First-principles data

We ran DFT (r2SCAN) on CrKTe₂ (R3m, no. 160) and found that its maximum on-site magnetic moment is 3.25 Bohr magnetons, its J_s is 0.29 T and its energy by which FM order is favored over the best competing order is 0.0 meV per magnetic atom.
When AuNa₃ (P6₃/mcm, no. 193) is calculated with DFT-PBE, the atomic volume is 31.8 Å^3/atom.
When HgPt₃ (I4/mmm, no. 139) is calculated with DFT (r2SCAN), the E_f is 0.04 eV per atom.
We ran DFT (r2SCAN) on Cs₆OI₂ (Fm-3m, no. 225) and found that its atomic volume is 56.8 Å^3/atom.
We ran r2SCAN linear response, mean field on Rb2NiF4 (I4/mmm) and found that its linear-response MFA antiferromagnetic transition temperature T_N is 258 K.
We ran the learned potential PET-MAD, at its own relaxed structure and not DFT's on Ba2La7Sb11 (I4/mmm) and found that its MLIP-relaxed volume is 34.95 Å^3/atom, its E_form (relaxed and evaluated with an ML potential) is -1.204 eV per atom and its ML-potential energy above competing phases at the potential's own optimised structure is 123 meV atom⁻¹.
We ran r2SCAN+U on 12R-FeNaCs₂F₆ and found that its E_f is -2.96 eV per atom.
When PdAu2Bi3 (P63mc) is calculated with DFT (r2SCAN), the E_f is -0.06 eV per atom.